DFT results

crystal, space group, method, remark, result
Ca5CuO6, C2/m, r2SCAN, has imaginary modes, maximum imaginary frequency in the phonon spectrum (given as negative) -89 cm-1; high-frequency edge of the phonon DOS 568 cm-1; highest long-wavelength LO phonon frequency ωLO 568 cm-1
orthorhombic Sr₂CaWO₆, Pmmn, r2SCAN, has imaginary modes, maximum imaginary frequency in the phonon spectrum (given as negative) -168 cm-1; high-frequency edge of the phonon DOS 875 cm-1
rhombohedral Sr₄MgRe₂O₁₂, R3̄m, r2SCAN, has imaginary modes, maximum imaginary frequency in the phonon spectrum (given as negative) -95 cm-1; high-frequency edge of the phonon DOS 870 cm-1
monoclinic MgZn(SO₄)₂, P2₁/c, r2SCAN, has imaginary modes, maximum imaginary frequency in the phonon spectrum (given as negative) -45 cm-1; high-frequency edge of the phonon DOS 1274 cm-1; highest long-wavelength LO phonon frequency ωLO 1274 cm-1
trigonal RbK₂GdV₂O₈, P3̄m1, r2SCAN, has imaginary modes, maximum imaginary frequency in the phonon spectrum (given as negative) -36 cm-1; high-frequency edge of the phonon DOS 996 cm-1; highest long-wavelength LO phonon frequency ωLO 992 cm-1
N-niobia, -, r2SCAN, has imaginary modes, maximum imaginary frequency in the phonon spectrum (given as negative) -83 cm-1; high-frequency edge of the phonon DOS 1020 cm-1; highest long-wavelength LO phonon frequency ωLO 1017 cm-1
orthorhombic Mg₃Sn₂O₇, Cmc2₁, r2SCAN, has imaginary modes, maximum imaginary frequency in the phonon spectrum (given as negative) -88 cm-1; high-frequency edge of the phonon DOS 742 cm-1; highest long-wavelength LO phonon frequency ωLO 742 cm-1
tetragonal NdTeO₃Br, P4/nmm, r2SCAN+rVV10, has imaginary modes, maximum imaginary frequency in the phonon spectrum (given as negative) -147 cm-1; high-frequency edge of the phonon DOS 820 cm-1; highest long-wavelength LO phonon frequency ωLO 679 cm-1